isolated system of one neutral fluorine atom and one neutral tin atom, lowest electronic state found, classical scattering, repulsive part of the potential, vs. center-of-mass energy
functional: scalar-relativistic CCSD(T)
remark: not checked against measurements
diffusion cross-section Q⁽¹⁾ at E = 100 eV: 3.24 Å²
diffusion cross-section Q⁽¹⁾ at E = 300 eV: 1.92 Å²
diffusion cross-section Q⁽¹⁾ at E = 1000 eV: 0.948 Å²
diffusion cross-section Q⁽¹⁾ at E = 3000 eV: 0.440 Å²

amorphous gallium zinc oxide with an atomic Ga:Zn ratio of 5:1, Ga atom (bonded to 4 O; to 5 O without the defect; 3.23 Å from the defect) at an O vacancy (charge +2; the missing O was bonded to 3 Ga and 1 Zn; nearest metals Ga at 1.9 Å, Zn at 2.4 Å, Ga at 2.4 Å, Ga at 2.5 Å and Ga at 3.2 Å)
functional: HSE06 on r2SCAN geometries
remark: such values missed their lab check; a learned potential made the glass
⁷¹Ga C_Q: -19.7 MHz

C54 titanium disilicide [Fddd], vacancy–P defect pair (Va_{Si}–P_{Si}), minimum-energy geometry along the jump path
functional: r2SCAN
remark: a rival form or path lies close; not checked against measurements
P_min, lowest principal value of the elastic dipole tensor Pij (P > 0 for expansion): -3.1 eV
P2, elastic dipole tensor eigenvalue with P1 ≤ P2 ≤ P3 (positive for expansion): -2.1 eV
highest principal component of the elastic dipole tensor, P_max (positive for expansion of the host): -1.0 eV

baddeleyite-type hafnia, vacancy–F defect pair (Va_{O}–F_{O}), at O sites with 4 Hf neighbors (average 2.20 Å) and 3 Hf neighbors (average 2.08 Å), spin moment 1 μB in the 0 charge state and 0 μB in the -1 charge state
functional: r2SCAN
remark: this method missed its lab check
acceptor level (0/-1) above Ev: 4.54 eV
acceptor level (0/-1) below Ec: 0.05 eV

C dangling bond (backed by three C) near the interface of SiO2 on diamond(111), 0.7 Å into the diamond from interface 1, total charge 0, reaction: C• + H2 → C-H + H
functional: HISS + transition-state theory with a kT/h prefactor
remark: one path at one site in one model; not checked against measurements
log10 of the ZPE-corrected forward rate constant in s⁻¹ at 125 °C: 5.0
log10 of the ZPE-corrected forward rate constant in s⁻¹ at 400 °C: 8.5
log10 of the ZPE-corrected reverse rate constant in s⁻¹ at 125 °C: 5.0
log10 of the ZPE-corrected reverse rate constant in s⁻¹ at 400 °C: 8.5

a-WO₃ with 4.1 OH/nm² (W native oxide model), full inhibitor layer of butanethiol (bound by BuSH + OH* → C4H9S* + H2O), 1.46 nm² surface unit cell, packing density 4.1 molecules/nm²
functional: r2SCAN+rVV10
remark: one patch of a glass that a learned potential made; the full layer is unfavourable at 200 °C and 100 Pa; this layer may not form
largest opening diameter after removal of the most weakly bound molecule: 4.8 angstrom
fraction of surface area covered by the molecules' vdW spheres: 0.91
diameter of the largest opening between the molecules: 2.0 angstrom
average height of each molecule's highest atom above the surface: 4.6 angstrom

MoOCl₄* → MoCl₄* + O* on Mo(110) already carrying 7.1 × 10¹⁴ CH₃/cm², surface cell area 1.12 nm²
functional: harmonic transition-state theory on rev-vdW-DF2
remark: this method missed its lab check on clean surfaces' barriers; the barrier may be too high, as the path starts above the reactants' lowest state; the layer rearranges into a higher form than its reference, and a lower one may exist; may be too fast, as any rise to the separated fragments isn't counted
log10 of the unblocked reaction probability per gas-surface encounter at 300 °C (no blocking by the layer): 0.0

reaction CN* → C* + N* on Si-terminated CoSi2(111) precovered with 16.1 Si per nm², surface cell area 1.12 nm²
functional: r2SCAN+rVV10//rev-vdW-DF2
remark: the same calculation in rev-vdW-DF2 missed its lab check on clean surfaces' barriers; the saddle has no imaginary mode on a rigid slab; the surface itself rearranges
activation energy from the adsorbed reactant: 1.99 eV
ETS(covered) − ETS(clean), both relative to the gas phase: -0.39 eV